First-principles data

rev-vdW-DF2 predicts that ScCl2 adsorbed on the Al/Sc-terminated Al3Sc(111) surface has a shortest interfacial Sc–Al bond, adsorbate Sc to surface Al of 2.70 Å, a shortest adsorbate-surface Sc-Sc bond length of 3.58 Å, a shortest interfacial Cl–Sc bond, adsorbate Cl to surface Sc of 2.63 Å and a d(Sc–Cl) in the adsorbate of 2.44 Å.